Within r2SCAN+rVV10, Cu2InAlTe4 (space group No. 121) is found to have a formation energy per atom of -0.36 eV atom⁻¹.
Within r2SCAN, Mn3Fe2SiC (space group Cmcm) is found to have a formation energy per atom of -0.15 eV atom⁻¹.
Ta6Nb3Te2S3 (space group No. 11) was studied in r2SCAN+rVV10, where its formation energy per atom equals -0.64 eV atom⁻¹.
K2Au3 (space group No. 71) was studied in r2SCAN, where its formation energy per atom equals -0.37 eV atom⁻¹.
In2Sb2Se5 (space group No. 164) was studied in r2SCAN+rVV10, where its formation energy per atom equals -0.39 eV atom⁻¹.
Ag2InBSe4 (space group No. 1) was studied in r2SCAN+rVV10, where its formation energy per atom equals -0.31 eV atom⁻¹.
BaGaF5 (space group P212121) was studied in r2SCAN, where its formation energy per atom equals -3.53 eV atom⁻¹.
Within HSE06, Na2ZnSiO4 (space group Pc) is found to have a formation energy per atom of -2.23 eV atom⁻¹.
orthorhombic ErVO3 was studied in r2SCAN+U, where its formation energy per atom equals -3.33 eV atom⁻¹.
Within r2SCAN+U, V4Mo2O13 (space group No. 1) is found to have a formation energy per atom of -2.18 eV atom⁻¹.
MnCo5Al4 (space group R-3m) was studied in r2SCAN, where its formation energy per atom equals -0.46 eV atom⁻¹.
Sc3MgAg4 (space group I4/mmm) (no spin) was studied in r2SCAN, where its formation energy per atom equals -0.26 eV atom⁻¹.
Within r2SCAN, CsH2PO3 (space group No. 14) is found to have a formation energy per atom of -1.75 eV atom⁻¹.
TmAu2 (space group No. 139) was studied in r2SCAN, where its formation energy per atom equals -0.97 eV atom⁻¹.
KNd2NbO6 (space group No. 12) was studied in r2SCAN, where its formation energy per atom equals -3.25 eV atom⁻¹.
Within r2SCAN, Ho3CoO6 (space group No. 36) is found to have a formation energy per atom of -3.24 eV atom⁻¹.